We ran DFT-r2SCAN on alpha-quartz SiO2 in P3121 and found that its energy release (−ΔE) for reaction with water ice is 0.00 eV per molecule and its mass of H₂O taken up from ice in the first step relative to the material's initial mass is 0.00 %.